First-principles data

crystal & symmetry & method & result \\
\hline
TaIr$_{2}$Al & P4/mmm, No. 123 & r²SCAN & elastic constant C$_{13}$ 186.8 GPa; elastic constant C$_{33}$ 440.9 GPa; elastic constant C$_{44}$ 162.1 GPa; Poisson's ratio ν$_{H}$ in the Hill approximation 0.275; aggregate compressional wave velocity V$_{P}$ 5.268 km/s; transverse elastic wave velocity in the polycrystal 2.933 km/s \\
MgZn$_{3}$O$_{4}$ & Cm, No. 8 & GGA-PBEsol & average bond length from Zn to its 4 closest atoms 1.978 Å; average bond length from Mg to its 4 closest atoms 1.967 Å \\